First-principles data

Calculations on an ultrathin sheet of ZrSnS<sub>4</sub> (uniaxial strain of +1.6% in the sheet plane, transverse to the shortest primitive vector) with GGA-PBEsol yield a lowest zone-centre optic mode frequency (negative when imaginary) of 27.52 cm⁻¹. Calculations on BaO (barium oxide) (space group P4/nmm, #129) with rev-vdW-DF2 yield a lowest zone-centre optic mode frequency (negative when imaginary) of 112.4 cm⁻¹. Calculations on SiC (silicon carbide) (space group R-3m, #166) with GGA-PBEsol yield a lowest zone-centre optic mode frequency (negative when imaginary) of 190.2 cm⁻¹. With PET-OMat-S (machine-learned potential), we obtain for Ni<sub>4</sub>AgCuSn<sub>2</sub> (space group Pm, #6) a lowest zone-centre optic mode frequency (negative when imaginary) of 56.62 cm⁻¹. With LDA, we obtain for Au<sub>2</sub>Zn (space group Fd-3m, #227) a lowest zone-centre optic mode frequency (negative when imaginary) of -74.84 cm⁻¹. Calculations on Li<sub>5</sub>HfNAs<sub>2</sub> (space group P4/mmm, #123) with MACE-MPA-0 (machine-learned potential) yield a lowest zone-centre optic mode frequency (negative when imaginary) of -125.2 cm⁻¹. With RPBE, we obtain for C<sub>3</sub>Si (space group P-4m2, #115) (+1% biaxial strain parallel to (001)) a lowest zone-centre optic mode frequency (negative when imaginary) of 471.9 cm⁻¹ and an average electronic part of the relative permittivity of 7.192. Calculations on Sc<sub>2</sub>H<sub>3</sub>P<sub>3</sub>O<sub>9</sub> (space group P6<sub>3</sub>/m, #176) ((0001) in-plane biaxial strain of +3.6%, no out-of-plane cell relaxation) with GGA-PBE yield a lowest zone-centre optic mode frequency (negative when imaginary) of 81.89 cm⁻¹. Calculations on 1T-titanium diselenide with r2SCAN+rVV10 yield a lowest zone-centre optic mode frequency (negative when imaginary) of 143.4 cm⁻¹. With GGA-PBEsol, we obtain for sellaite (magnesium fluoride) ((001) in-plane biaxial strain of +1%, no out-of-plane cell relaxation) a lowest zone-centre optic mode frequency (negative when imaginary) of 92.13 cm⁻¹, an average electronic part of the relative permittivity of 1.994, a polarization-averaged long-wavelength refractive index of 1.412 and a signed birefringence (n<sub>ε</sub> − n<sub>ω</sub>) of 0.011. In the lab, unstrained MgF2 (P42/mnm) shows a refractive index of 1.39 (at 633 nm) and a size of the birefringence of 0.012 (single crystal, at 589.3 nm). In the lab, unstrained MgF2 (rutile, P42/mnm) shows an electronic permittivity of 1.9. Calculations on TiSiO4 (space group Cmmm) with WC yield a lowest zone-centre optic mode frequency (negative when imaginary) of 118.2 cm⁻¹. Calculations on HfO2 (space group P42/nmc) with r²SCAN yield a lowest zone-centre optic mode frequency (negative when imaginary) of 66.36 cm⁻¹. With MACE-MPA-0 (machine-learned potential), we obtain for BaMgGa<sub>4</sub> (space group Pmmm, #47) a lowest zone-centre optic mode frequency (negative when imaginary) of 25.92 cm⁻¹. With SevenNet-0 (machine-learned potential), we obtain for SnSiO<sub>4</sub> (space group P6<sub>3</sub>, #173) a lowest zone-centre optic mode frequency (negative when imaginary) of -59.67 cm⁻¹. With GGA-PBE, we obtain for SnSi2Ge3 (space group Cc) a lowest zone-centre optic mode frequency (negative when imaginary) of 58.65 cm⁻¹. Calculations on Zn<sub>3</sub>Se<sub>2</sub>Te (space group P-3m1, #164) with PET-OMat-S (machine-learned potential) yield a lowest zone-centre optic mode frequency (negative when imaginary) of -51.36 cm⁻¹. With r²SCAN, we obtain for Ga<sub>4</sub>P<sub>2</sub>AsSb (space group Pm, #6) a lowest zone-centre optic mode frequency (negative when imaginary) of 49.32 cm⁻¹. Calculations on an ultrathin sheet of SbI<sub>3</sub> (antimony triiodide) (isotropic in-plane strain of +1.6%) with PET-OMat-S (machine-learned potential) yield a lowest zone-centre optic mode frequency (negative when imaginary) of 26.44 cm⁻¹. Calculations on Al<sub>4</sub>P<sub>2</sub>AsSb (space group Pmm2, #25) (+3% [001] uniaxial strain, lateral dimensions fixed) with SevenNet-0 (machine-learned potential) yield a lowest zone-centre optic mode frequency (negative when imaginary) of 74.92 cm⁻¹. Calculations on Zn<sub>3</sub>S<sub>2</sub>Se (space group I-4m2, #119) with GGA-PBEsol yield a lowest zone-centre optic mode frequency (negative when imaginary) of 71.46 cm⁻¹. With MACE-MPA-0 (machine-learned potential), we obtain for Ta2NbC3 (space group Immm) a lowest zone-centre optic mode frequency (negative when imaginary) of 102.3 cm⁻¹. With r²SCAN, we obtain for KBiO<sub>2</sub> (space group R-3m, #166) a lowest zone-centre optic mode frequency (negative when imaginary) of -91.77 cm⁻¹. With SevenNet-0+D3(BJ) (machine-learned potential), we obtain for In<sub>4</sub>PSb<sub>3</sub> (space group P-4m2, #115) a lowest zone-centre optic mode frequency (negative when imaginary) of 34.16 cm⁻¹. With PBE+D3(BJ), we obtain for ZrCl<sub>4</sub> (zirconium tetrachloride) (space group P2/c, #13) a lowest zone-centre optic mode frequency (negative when imaginary) of 42.74 cm⁻¹, an average electronic part of the relative permittivity of 3.372 and a polarization-averaged long-wavelength refractive index of 1.836. Calculations on Ba2PbZr3O9 (space group P4/mmm) with MACE-MPA-0 (machine-learned potential) yield a lowest zone-centre optic mode frequency (negative when imaginary) of -94.18 cm⁻¹. Calculations on InAl<sub>3</sub>N<sub>4</sub> (space group P3m1, #156) (in the InGa<sub>3</sub>N<sub>4</sub> lattice) with GGA-PBEsol yield a lowest zone-centre optic mode frequency (negative when imaginary) of 96.76 cm⁻¹. With r²SCAN, we obtain for AlN (aluminum nitride) a lowest zone-centre optic mode frequency (negative when imaginary) of 250.3 cm⁻¹. With PET-OMAD-S (machine-learned potential), we obtain for Hg<sub>4</sub>Sn<sub>2</sub>S<sub>4</sub>TeSe (space group Amm2, #38) a lowest zone-centre optic mode frequency (negative when imaginary) of 18.20 cm⁻¹. Calculations on an ultrathin sheet of WSeTe (isotropic in-plane strain of -1%) with GGA-PBE yield a lowest zone-centre optic mode frequency (negative when imaginary) of 136.3 cm⁻¹. Calculations on In<sub>2</sub>CO (space group P-6m2, #187) with LDA yield a lowest zone-centre optic mode frequency (negative when imaginary) of 110.0 cm⁻¹. With PET-OMat-S (machine-learned potential), we obtain for hcp copper ((11-20) in-plane biaxial strain of +2.4%, no out-of-plane cell relaxation) a lowest zone-centre optic mode frequency (negative when imaginary) of 84.23 cm⁻¹. Calculations on a sheet of NiSe (+2% biaxial strain in its plane) with GGA-PBEsol yield a lowest zone-centre optic mode frequency (negative when imaginary) of 60.97 cm⁻¹.